{"compound": "MgCoNi2B2", "space_group": "P6222", "method": "DFT-r2SCAN", "magnetic moment [μB per atom]": 0.00}
{"compound": "MgMnSi", "space_group": "P4/nmm", "method": "DFT-r2SCAN", "magnetic moment [μB per atom]": 0.00}